Computed values

freestanding HfO2 membrane with (100) faces and 6 cation layers, derived from the polar oIII polymorph (Pca2_1), polar axis c, with 2 × (O replaced by NH) on each face per 25 Å² cell
functional: HSE06 on r2SCAN+rVV10 geometries
remark: not checked against measurements; the bare film is only metastable; sensitive to the arrangement of H
change in ionization potential relative to the bare film (from the bulk VBM, averaged over both surfaces): -2.23 eV